Relaxed structures from a DFT study of Au on Ga's site in GaAs (F-43m)

They can include metastable forms and reference structures, such as a clean host or a free molecule. Learned potentials proposed many of the starting structures, and made any amorphous part.

A periodic cell (As108AuGa107, charge -2), relaxed in HSE06:
216
Lattice="0 0 -17.0037 17.0042 0 0 0 -17.0043 0" pbc="T T T"
Ga 14.165 -14.177 -16.952
Ga 0.011 -11.325 -16.999
Ga 5.657 -5.679 -16.999
Ga 8.508 -2.829 -16.952
As 1.412 -15.587 -15.588
As 7.107 -15.592 -15.589
As 12.771 -15.565 -15.568
As 4.254 -12.754 -15.586
As 9.924 -12.776 -15.589
As 15.609 -12.73 -15.586
As 1.425 -9.911 -15.584
As 7.086 -9.922 -15.586
As 12.752 -9.923 -15.588
As 4.242 -7.093 -15.584
As 9.919 -7.08 -15.588
As 15.585 -7.081 -15.587
As 7.062 -4.273 -15.586
As 1.413 -4.249 -15.587
As 12.747 -4.227 -15.592
As 4.254 -1.416 -15.588
As 9.896 -1.436 -15.568
As 15.563 -1.411 -15.592
Ga 14.161 -16.953 -14.179
Ga 5.684 -14.185 -14.183
Ga 11.388 -14.177 -14.175
Ga 17.002 -14.166 -14.165
Ga 8.516 -11.352 -14.183
Ga 2.837 -11.339 -14.17
Ga 14.174 -11.337 -14.165
Ga 5.67 -8.505 -14.17
Ga 11.336 -8.502 -14.173
Ga 17.001 -8.498 -14.171
Ga 2.83 -5.665 -14.171
Ga 8.498 -5.666 -14.165
Ga 14.155 -5.651 -14.185
Ga 5.669 -2.838 -14.165
Ga 11.285 -2.824 -14.179
Ga 16.987 -2.818 -14.185
Ga 8.508 -0.052 -14.175
Ga 2.833 0 -14.173
As 4.253 -15.587 -12.754
As 9.922 -15.591 -12.776
As 1.421 -12.75 -12.75
As 7.089 -12.758 -12.757
As 4.252 -9.921 -12.752
As 9.918 -9.921 -12.754
As 15.59 -9.914 -12.75
As 1.415 -7.083 -12.753
As 7.082 -7.089 -12.75
As 12.753 -7.081 -12.755
As 4.246 -4.254 -12.75
As 15.581 -4.245 -12.759
As 1.413 -1.416 -12.755
As 12.747 -1.411 -12.777
As 15.607 -15.586 -12.733
As 12.754 -12.73 -12.731
As 9.918 -4.27 -12.733
As 7.062 -1.418 -12.731
Ga 8.517 -14.185 -11.351
Ga 14.155 -2.818 -11.353
Ga 11.336 0.001 -11.355
Ga 0.009 -16.997 -11.326
Ga 2.837 -14.171 -11.338
Ga 14.175 -14.166 -11.338
Ga 0 -11.336 -11.336
Ga 5.674 -11.342 -11.341
Ga 11.341 -11.325 -11.324
Ga 2.834 -8.502 -11.338
Ga 8.502 -8.506 -11.338
Ga 14.169 -8.498 -11.339
Ga 5.668 -5.668 -11.336
Ga 11.329 -5.677 -11.327
Ga 16.998 -5.661 -11.342
Ga 2.83 -2.833 -11.339
Ga 8.498 -2.839 -11.338
Ga 5.657 -0.005 -11.324
As 1.424 -15.584 -9.912
As 7.086 -15.587 -9.921
As 12.752 -15.587 -9.924
As 4.253 -12.753 -9.92
As 9.919 -12.755 -9.921
As 15.59 -12.75 -9.915
As 1.418 -9.918 -9.918
As 7.084 -9.921 -9.92
As 12.756 -9.911 -9.911
As 4.25 -7.086 -9.918
As 9.915 -7.092 -9.912
As 15.587 -7.083 -9.921
As 1.415 -4.251 -9.921
As 7.082 -4.254 -9.915
As 12.753 -4.249 -9.923
As 4.242 -1.42 -9.911
As 9.919 -1.416 -9.924
As 15.585 -1.416 -9.923
Ga 5.671 -14.171 -8.504
Ga 11.337 -14.173 -8.501
Ga 17.002 -14.171 -8.498
Ga 2.834 -11.338 -8.501
Ga 8.503 -11.339 -8.504
Ga 14.17 -11.339 -8.499
Ga 5.67 -8.503 -8.501
Ga 11.335 -8.502 -8.502
Ga 17.002 -8.502 -8.502
Ga 2.834 -5.666 -8.502
Ga 8.502 -5.666 -8.498
Ga 14.169 -5.665 -8.506
Ga 5.67 -2.834 -8.499
Ga 11.336 -2.831 -8.502
Ga 17.001 -2.833 -8.506
Ga 2.834 0.001 -8.502
Ga 8.505 -0.001 -8.501
Ga 14.167 0 -8.502
As 4.244 -15.584 -7.092
As 9.921 -15.589 -7.08
As 15.586 -15.587 -7.083
As 1.416 -12.753 -7.083
As 7.084 -12.752 -7.087
As 12.754 -12.754 -7.082
As 4.251 -9.919 -7.085
As 9.916 -9.912 -7.092
As 15.588 -9.921 -7.083
As 1.418 -7.086 -7.086
As 7.084 -7.084 -7.083
As 12.756 -7.093 -7.093
As 4.252 -4.252 -7.083
As 15.59 -4.254 -7.09
As 9.918 -4.25 -7.083
As 1.425 -1.42 -7.093
As 7.086 -1.418 -7.082
As 12.752 -1.416 -7.082
Ga 5.659 -16.999 -5.677
Ga 2.832 -14.171 -5.665
Ga 8.5 -14.168 -5.664
Ga 14.157 -14.185 -5.652
Ga 5.669 -11.337 -5.667
Ga 11.331 -11.327 -5.677
Ga 16.999 -11.342 -5.662
Ga 2.834 -8.503 -5.666
Ga 8.503 -8.5 -5.665
Ga 14.17 -8.505 -5.665
Ga 0 -5.668 -5.668
Ga 5.674 -5.663 -5.662
Ga 11.341 -5.679 -5.679
Ga 2.837 -2.834 -5.665
Ga 8.516 -2.821 -5.652
Ga 14.174 -2.838 -5.667
Ga 0.011 -0.005 -5.679
Ga 11.337 -0.001 -5.648
As 7.066 -15.589 -4.27
As 4.248 -12.752 -4.252
As 9.921 -12.734 -4.27
As 1.416 -9.921 -4.252
As 7.084 -9.917 -4.252
As 4.253 -7.084 -4.252
As 15.59 -7.089 -4.254
As 1.421 -4.254 -4.254
As 12.754 -4.273 -4.274
As 15.609 -1.418 -4.274
As 1.415 -15.587 -4.249
As 12.751 -15.592 -4.229
As 15.583 -12.758 -4.246
As 12.754 -9.922 -4.25
As 9.919 -7.083 -4.25
As 7.089 -4.247 -4.246
As 4.254 -1.418 -4.25
As 9.924 -1.415 -4.229
Ga 8.511 -16.957 -2.825
Ga 5.672 -14.168 -2.836
Ga 11.289 -14.179 -2.825
Ga 16.989 -14.185 -2.819
Ga 14.157 -11.352 -2.819
Ga 2.832 -11.34 -2.833
Ga 8.5 -11.341 -2.836
Ga 5.671 -8.5 -2.833
Ga 11.337 -8.503 -2.831
Ga 17.002 -8.506 -2.833
Ga 2.837 -5.666 -2.833
Ga 8.516 -5.653 -2.819
Ga 14.175 -5.666 -2.838
Ga 5.684 -2.821 -2.82
Ga 11.388 -2.829 -2.828
Ga 17.002 -2.839 -2.838
Ga 14.165 -0.052 -2.828
Ga 2.835 -0.001 -2.831
As 4.256 -15.589 -1.416
As 9.897 -15.566 -1.439
As 15.564 -15.591 -1.414
As 1.415 -12.755 -1.417
As 12.751 -12.776 -1.412
As 7.066 -12.734 -1.415
As 4.244 -9.912 -1.42
As 9.921 -9.924 -1.415
As 15.586 -9.921 -1.418
As 1.424 -7.092 -1.421
As 7.086 -7.083 -1.417
As 12.752 -7.08 -1.417
As 15.607 -4.27 -1.418
As 4.253 -4.25 -1.418
As 9.922 -4.228 -1.414
As 1.412 -1.416 -1.417
As 7.107 -1.415 -1.412
As 12.772 -1.435 -1.44
Ga 14.161 -2.824 -0.052
Au 11.332 -17.001 -0.004
Ga 2.835 -14.173 0.001
Ga 8.511 -14.179 -0.047
Ga 11.337 -11.357 0.001
Ga 5.659 -11.327 -0.005
Ga 2.834 -8.502 -0.001
Ga 8.505 -8.503 0.001
Ga 14.167 -8.502 0
Ga 0.009 -5.677 -0.007
Ga 11.336 -5.648 0
Ga 2.833 -2.831 0
Ga 5.688 -0.001 0.001
Ga 16.984 0.001 0

A periodic cell (As108AuGa107, charge -1, net moment 1 μB), relaxed in HSE06:
216
Lattice="0 0 -17.0037 17.0042 0 0 0 -17.0043 0" pbc="T T T"
Ga 11.347 -17 -16.999
Ga 14.176 -8.5 -17.002
Ga 11.339 -5.666 -16.997
Ga 0.005 -5.648 -16.999
Ga 8.505 -2.833 -17.002
Ga 14.195 -2.794 -16.959
As 1.44 -15.616 -15.566
As 7.086 -15.588 -15.588
As 12.764 -15.586 -15.585
As 4.242 -12.764 -15.595
As 15.579 -12.771 -15.599
As 9.92 -12.75 -15.586
As 1.413 -9.922 -15.591
As 7.081 -9.92 -15.587
As 12.755 -9.919 -15.587
As 4.248 -7.082 -15.587
As 9.919 -7.089 -15.585
As 15.59 -7.077 -15.587
As 7.089 -4.255 -15.586
As 1.416 -4.224 -15.588
As 12.753 -4.248 -15.582
As 4.256 -1.426 -15.588
As 9.922 -1.416 -15.586
As 15.57 -1.404 -15.497
Ga 5.664 -14.174 -14.173
Ga 11.343 -14.176 -14.178
Ga 16.996 -14.205 -14.19
Ga 2.827 -11.347 -14.177
Ga 8.5 -11.338 -14.172
Ga 14.177 -11.347 -14.178
Ga 0 -8.5 -14.172
Ga 5.661 -8.504 -14.172
Ga 11.339 -8.505 -14.169
Ga 2.824 -5.653 -14.18
Ga 8.501 -5.672 -14.168
Ga 14.17 -5.665 -14.164
Ga 5.671 -2.834 -14.171
Ga 11.333 -2.837 -14.162
Ga 16.971 -2.836 -14.153
Ga 2.842 -0.011 -14.161
Ga 8.504 0 -14.169
Ga 14.136 -0.029 -14.138
As 9.919 -15.585 -12.752
As 1.408 -12.765 -12.762
As 7.081 -12.753 -12.756
As 12.754 -12.754 -12.754
As 4.245 -9.926 -12.758
As 9.917 -9.92 -12.754
As 15.586 -9.92 -12.757
As 1.417 -7.082 -12.755
As 7.081 -7.09 -12.754
As 12.751 -7.087 -12.751
As 4.25 -4.25 -12.753
As 7.088 -1.419 -12.75
As 4.26 -15.591 -12.743
As 15.574 -15.595 -12.75
As 9.915 -4.257 -12.749
As 15.585 -4.273 -12.726
As 1.416 -1.426 -12.749
As 12.717 -1.423 -12.715
Ga 2.831 -14.175 -11.34
Ga 8.5 -14.17 -11.34
Ga 14.172 -14.171 -11.334
Ga 5.665 -11.338 -11.339
Ga 11.337 -11.338 -11.339
Ga 17.002 -11.341 -11.341
Ga 2.831 -8.504 -11.343
Ga 8.501 -8.503 -11.337
Ga 14.171 -8.504 -11.337
Ga 5.665 -5.669 -11.339
Ga 11.337 -5.669 -11.333
Ga 17.002 -5.68 -11.323
Ga 2.832 -2.834 -11.333
Ga 8.503 -2.836 -11.333
Ga 14.166 -2.839 -11.33
Ga 0 -0.002 -11.34
Ga 5.674 -0.002 -11.33
Ga 11.318 0 -11.315
As 1.415 -15.588 -9.918
As 7.086 -15.585 -9.918
As 12.75 -15.585 -9.915
As 4.248 -12.753 -9.923
As 9.916 -12.751 -9.922
As 15.586 -12.75 -9.916
As 1.416 -9.921 -9.923
As 7.083 -9.92 -9.921
As 12.751 -9.918 -9.921
As 4.25 -7.09 -9.923
As 9.918 -7.086 -9.918
As 15.584 -7.091 -9.911
As 1.418 -4.255 -9.915
As 7.084 -4.255 -9.919
As 12.751 -4.255 -9.91
As 4.253 -1.419 -9.916
As 9.911 -1.421 -9.906
As 15.586 -1.417 -9.917
Ga 8.5 -17.002 -8.503
Ga 14.172 -17.002 -8.498
Ga 0 -14.169 -8.499
Ga 5.664 -14.17 -8.504
Ga 11.335 -14.166 -8.503
Ga 2.832 -11.338 -8.504
Ga 8.501 -11.336 -8.503
Ga 14.169 -11.33 -8.502
Ga -0.001 -8.503 -8.503
Ga 5.667 -8.503 -8.503
Ga 11.337 -8.5 -8.5
Ga 2.835 -5.672 -8.502
Ga 8.504 -5.667 -8.5
Ga 14.172 -5.666 -8.494
Ga 0.002 -2.833 -8.499
Ga 5.671 -2.836 -8.501
Ga 11.341 -2.833 -8.494
Ga 2.835 0 -8.5
As 4.252 -15.585 -7.085
As 9.912 -15.582 -7.092
As 15.588 -15.585 -7.081
As 7.082 -12.751 -7.088
As 1.418 -12.75 -7.084
As 12.749 -12.746 -7.09
As 4.25 -9.92 -7.087
As 9.918 -9.917 -7.086
As 15.584 -9.906 -7.089
As 1.419 -7.088 -7.085
As 7.086 -7.086 -7.086
As 12.753 -7.082 -7.081
As 4.255 -4.257 -7.089
As 9.923 -4.252 -7.081
As 15.589 -4.247 -7.078
As 1.418 -1.416 -7.082
As 7.098 -1.421 -7.093
As 12.757 -1.415 -7.078
Ga 0.004 -17 -5.657
Ga 11.327 -16.997 -5.677
Ga 2.826 -14.176 -5.661
Ga 8.501 -14.166 -5.67
Ga 14.166 -14.162 -5.67
Ga 5.665 -11.337 -5.667
Ga 11.337 -11.331 -5.667
Ga 17 -11.322 -5.679
Ga 2.834 -8.505 -5.665
Ga 8.504 -8.5 -5.667
Ga 14.173 -8.492 -5.661
Ga 0.006 -5.665 -5.664
Ga 5.671 -5.669 -5.667
Ga 11.344 -5.661 -5.66
Ga 2.841 -2.837 -5.671
Ga 8.51 -2.833 -5.663
Ga 14.185 -2.819 -5.65
Ga 5.689 0 -5.686
As 7.09 -15.585 -4.254
As 12.733 -15.578 -4.271
As 4.25 -12.754 -4.25
As 9.915 -12.746 -4.255
As 15.584 -12.728 -4.277
As 7.083 -9.917 -4.253
As 12.753 -9.91 -4.251
As 4.252 -7.087 -4.252
As 9.923 -7.082 -4.251
As 7.094 -4.254 -4.253
As 1.421 -4.247 -4.25
As 4.288 -1.423 -4.287
As 1.418 -15.586 -4.24
As 1.417 -9.919 -4.249
As 15.59 -7.074 -4.242
As 12.761 -4.242 -4.243
As 9.926 -1.415 -4.247
As 15.594 -1.401 -4.229
Ga 2.867 -0.028 -2.868
Ga 8.506 -17.002 -2.832
Ga 14.17 -16.954 -2.834
Ga 5.67 -14.171 -2.832
Ga 11.334 -14.162 -2.839
Ga 16.959 -14.17 -2.848
Ga 2.826 -11.347 -2.827
Ga 8.503 -11.33 -2.835
Ga 14.167 -11.335 -2.837
Ga 0.002 -8.5 -2.829
Ga 5.667 -8.503 -2.833
Ga 11.343 -8.492 -2.831
Ga 2.839 -5.665 -2.834
Ga 8.51 -5.666 -2.832
Ga 14.189 -5.641 -2.815
Ga 0.043 -2.793 -2.807
Ga 5.674 -2.839 -2.838
Ga 11.354 -2.819 -2.819
As 4.255 -15.594 -1.431
As 9.923 -15.585 -1.416
As 15.56 -15.542 -1.445
As 1.405 -12.771 -1.425
As 7.088 -12.75 -1.418
As 12.728 -12.728 -1.42
As 4.247 -9.92 -1.418
As 9.915 -9.906 -1.42
As 15.588 -9.922 -1.416
As 1.416 -7.077 -1.414
As 7.093 -7.091 -1.42
As 12.762 -7.074 -1.414
As 4.277 -4.272 -1.419
As 9.926 -4.247 -1.415
As 15.602 -4.212 -1.401
As 1.509 -1.403 -1.434
As 7.087 -1.417 -1.418
As 12.775 -1.401 -1.41
Ga 2.815 -14.203 -0.009
Ga 8.505 -14.169 0
Ga 14.157 -14.171 -0.045
Ga -0.001 -11.352 -0.001
Ga 5.663 -11.341 -0.002
Ga 11.325 -11.322 -0.004
Ga 2.831 -8.5 0
Ga 8.501 -8.503 -0.001
Ga 5.681 -5.68 -0.002
Ga 2.851 -2.836 -0.032
Ga 5.664 -0.001 0
Au 16.968 -0.042 -0.037

A periodic cell (As108AuGa107, charge +1, net moment 3 μB), relaxed in HSE06:
216
Lattice="0 0 -17.0037 17.0042 0 0 0 -17.0043 0" pbc="T T T"
Ga 14.161 -14.161 -16.981
Ga 11.335 -11.335 -16.999
Ga 5.672 -5.672 -17.001
Ga 2.841 -2.842 -16.998
Au 0.019 -0.016 -16.985
As 7.086 -15.587 -15.587
As 12.745 -15.588 -15.583
As 1.453 -15.534 -15.55
As 9.917 -12.753 -15.587
As 4.262 -12.741 -15.579
As 15.588 -12.746 -15.583
As 1.417 -9.916 -15.587
As 7.087 -9.916 -15.584
As 12.752 -9.918 -15.587
As 4.25 -7.084 -15.587
As 9.916 -7.086 -15.584
As 15.587 -7.086 -15.587
As 1.415 -4.251 -15.589
As 7.084 -4.25 -15.587
As 12.742 -4.262 -15.58
As 15.535 -1.453 -15.553
As 4.251 -1.415 -15.589
As 9.916 -1.417 -15.587
Ga 14.152 -16.991 -14.154
Ga 5.673 -14.17 -14.169
Ga 11.33 -14.165 -14.164
Ga 16.991 -14.151 -14.153
Ga 2.834 -11.329 -14.17
Ga 8.503 -11.335 -14.169
Ga 14.165 -11.33 -14.165
Ga 0 -8.501 -14.168
Ga 5.668 -8.499 -14.17
Ga 11.335 -8.503 -14.169
Ga 2.836 -5.668 -14.168
Ga 8.5 -5.668 -14.17
Ga 14.17 -5.673 -14.17
Ga 0.005 -2.841 -14.163
Ga 5.668 -2.836 -14.168
Ga 11.329 -2.834 -14.17
Ga 2.842 -0.004 -14.162
Ga 8.501 0 -14.168
As 9.916 -15.587 -12.752
As 7.086 -12.751 -12.751
As 12.752 -12.752 -12.752
As 4.253 -9.916 -12.751
As 9.919 -9.919 -12.751
As 15.587 -9.916 -12.752
As 1.417 -7.084 -12.754
As 7.084 -7.084 -12.752
As 12.751 -7.086 -12.751
As 4.25 -4.25 -12.754
As 9.916 -4.252 -12.751
As 1.415 -1.415 -12.753
As 7.084 -1.417 -12.754
As 4.258 -15.581 -12.746
As 15.587 -15.587 -12.748
As 1.425 -12.741 -12.742
As 15.581 -4.258 -12.747
As 12.742 -1.424 -12.743
Ga 11.33 -16.997 -11.329
Ga 2.834 -14.17 -11.331
Ga 8.502 -14.169 -11.333
Ga 14.166 -14.166 -11.331
Ga 5.668 -11.335 -11.336
Ga 11.335 -11.335 -11.333
Ga 16.997 -11.329 -11.328
Ga 2.834 -8.499 -11.336
Ga 8.501 -8.501 -11.336
Ga 14.169 -8.502 -11.333
Ga 0.003 -5.672 -11.332
Ga 5.668 -5.668 -11.336
Ga 11.335 -5.668 -11.336
Ga 2.836 -2.836 -11.336
Ga 8.5 -2.834 -11.336
Ga 14.17 -2.834 -11.332
Ga 0.001 -0.001 -11.332
Ga 5.672 -0.003 -11.332
As 1.417 -15.587 -9.918
As 7.086 -15.587 -9.918
As 12.752 -15.587 -9.917
As 4.253 -12.751 -9.918
As 9.92 -12.753 -9.917
As 15.587 -12.752 -9.917
As 1.42 -9.916 -9.917
As 7.086 -9.919 -9.918
As 12.753 -9.919 -9.917
As 4.252 -7.084 -9.92
As 9.919 -7.085 -9.919
As 15.587 -7.086 -9.918
As 1.417 -4.25 -9.92
As 7.084 -4.252 -9.92
As 12.751 -4.253 -9.918
As 4.25 -1.417 -9.92
As 9.916 -1.42 -9.918
As 15.587 -1.417 -9.918
Ga 8.504 -17 -8.5
Ga 0.001 -14.17 -8.502
Ga 5.671 -14.169 -8.502
Ga 11.336 -14.169 -8.499
Ga 2.835 -11.335 -8.501
Ga 8.503 -11.335 -8.502
Ga 14.169 -11.336 -8.499
Ga 5.668 -8.501 -8.503
Ga 11.335 -8.503 -8.502
Ga 17 -8.504 -8.5
Ga 2.834 -5.668 -8.504
Ga 8.501 -5.668 -8.503
Ga 14.169 -5.671 -8.502
Ga 0 -2.836 -8.504
Ga 5.668 -2.834 -8.504
Ga 11.335 -2.835 -8.501
Ga 2.836 0 -8.504
Ga 14.17 -0.001 -8.502
As 4.252 -15.587 -7.088
As 9.921 -15.587 -7.083
As 15.587 -15.587 -7.087
As 1.417 -12.753 -7.087
As 7.087 -12.753 -7.085
As 12.754 -12.754 -7.083
As 4.253 -9.919 -7.085
As 9.92 -9.92 -7.084
As 15.587 -9.921 -7.083
As 1.42 -7.086 -7.088
As 7.085 -7.085 -7.086
As 12.753 -7.087 -7.085
As 4.252 -4.252 -7.088
As 9.919 -4.252 -7.085
As 15.587 -4.252 -7.088
As 1.417 -1.417 -7.088
As 7.086 -1.42 -7.088
As 12.752 -1.417 -7.087
Ga 5.675 -16.997 -5.674
Ga 2.839 -14.165 -5.674
Ga 8.505 -14.169 -5.668
Ga 14.172 -14.173 -5.669
Ga 0.005 -11.335 -5.669
Ga 5.671 -11.335 -5.669
Ga 11.337 -11.337 -5.667
Ga 2.835 -8.503 -5.669
Ga 8.502 -8.503 -5.669
Ga 14.169 -8.505 -5.668
Ga 5.668 -5.668 -5.669
Ga 11.335 -5.671 -5.669
Ga 16.997 -5.676 -5.675
Ga 2.834 -2.834 -5.675
Ga 8.503 -2.835 -5.669
Ga 14.165 -2.84 -5.674
Ga 0 0 -5.675
Ga 11.335 -0.005 -5.669
As 1.42 -15.588 -4.259
As 7.087 -15.587 -4.252
As 12.752 -15.585 -4.252
As 4.252 -12.752 -4.252
As 9.921 -12.754 -4.251
As 15.585 -12.753 -4.252
As 1.417 -9.918 -4.252
As 7.087 -9.919 -4.251
As 12.753 -9.921 -4.251
As 4.253 -7.086 -4.253
As 9.919 -7.087 -4.251
As 15.587 -7.088 -4.252
As 1.424 -4.261 -4.262
As 7.086 -4.253 -4.253
As 12.752 -4.253 -4.252
As 4.261 -1.424 -4.262
As 9.917 -1.417 -4.252
As 15.588 -1.421 -4.259
Ga 2.85 -16.991 -2.852
Ga 16.99 -2.851 -2.853
Ga 0.022 -14.161 -2.843
Ga 5.673 -14.166 -2.838
Ga 11.335 -14.173 -2.832
Ga 2.839 -11.33 -2.839
Ga 8.505 -11.336 -2.835
Ga 14.172 -11.335 -2.832
Ga 0.001 -8.502 -2.834
Ga 5.671 -8.502 -2.836
Ga 11.336 -8.505 -2.835
Ga 2.834 -5.673 -2.834
Ga 8.502 -5.671 -2.836
Ga 14.166 -5.673 -2.838
Ga 5.672 -2.834 -2.834
Ga 11.33 -2.84 -2.84
Ga 8.502 -0.001 -2.834
Ga 14.16 -0.023 -2.844
As 1.451 -1.453 -1.469
As 4.256 -15.587 -1.417
As 9.917 -15.587 -1.417
As 15.561 -15.562 -1.443
As 7.087 -12.752 -1.417
As 12.752 -12.753 -1.419
As 1.42 -12.746 -1.416
As 4.252 -9.916 -1.417
As 9.921 -9.921 -1.417
As 15.587 -9.917 -1.417
As 1.417 -7.086 -1.417
As 7.086 -7.086 -1.417
As 12.752 -7.088 -1.418
As 4.257 -4.258 -1.423
As 9.916 -4.252 -1.417
As 15.586 -4.257 -1.418
As 7.086 -1.417 -1.417
As 12.745 -1.421 -1.416
Ga 2.851 -14.151 -0.013
Ga 8.502 -14.17 0.001
Ga 0 -11.33 0
Ga 5.676 -11.329 -0.007
Ga 2.836 -8.501 0
Ga 8.504 -8.504 -0.004
Ga 14.17 -8.502 0.001
Ga 0 -5.672 0
Ga 11.329 -5.676 -0.007
Ga 14.151 -2.851 -0.014
Ga 8.5 -2.836 0
Ga 5.672 -0.001 0.001
Ga 11.329 0 0
